First-principles data

When CaPtP [P63/mmc] is calculated with mBEEF, the density of states within about 0.2 eV of the Fermi level is 0.467 states/eV per atom. We ran LDA on Cu4Cd2SiGeSe4Te4 [P1] (remark: doubtful: it includes the strain energy of another functional's geometry) and found that its energy of mixing from Cu2CdSiSe2Te2 and Cu2CdGeSe2Te2 in the C2 structure is 1.119 meV/atom. When monoclinic SrCu₂In₅ [C2/m, #12] is calculated with PBEsol, the volume is 22 Å³ per atom. We ran r2SCAN on the (11-20) face of rhombohedral PtAuAg₂ [R-3m, #166] (5.6 Å thick) and found that its work function is 4.5 eV.